Calculated properties

crystal  system  method  remark  ⁷¹Ga quadrupolar coupling constant C_Q [MHz]  quadrupolar asymmetry parameter ηQ
amorphous InGaZnO4 generated with a cooling rate of 270 K/ps  Ga atom (bonded to 5 O; 3.07 Å from the defect) at interstitial H (charge +1; as a hydroxyl; nearest metals Ga at 2.4 Å, In at 2.6 Å, In at 2.8 Å, Zn at 2.9 Å and Ga at 3.1 Å)  r2SCAN  such values missed their lab check; a learned potential made the glass  -16.3  0.68